First-principles data

With mBJ, we obtain for SnHf₂SiO₈ (space group Cmm2, orthorhombic) a hole eff. mass (directional harmonic avg.) of 2.362 m0. Calculations on In3Y4BN8 (space group P3m1) (at 5 GPa) with r2SCAN yield a hole eff. mass (directional harmonic avg.) of 4.348 m0.